- a-InGaO (In:Ga = 2:1), O atom (bonded to 4 In at 2.16 to 2.21 Å), pristine structure from quench run 8: HSE06 on r2SCAN geometries (remark: such values missed their lab check; a learned potential made the glass) ¹⁷O quadrupolar coupling constant C_Q -2.05 MHz